DFT results

| formula | symmetry | method | result |
|---|---|---|---|
| AgTeSe2 | P4/mmm | r2SCAN+rVV10 | width of hyperbolic range 0.00 eV; mean interband ε2 from 800 to 2500 nm 62 |
| Co(IO₃)₂·4H₂O | P2₁/c, No. 14 | r2SCAN+rVV10 | mean Bader basin volume (Co) 9.2 Å³; mean Bader basin volume (H) 1.6 Å³; mean Bader basin volume (I) 17.4 Å³; mean Bader basin volume (O) 15.9 Å³ |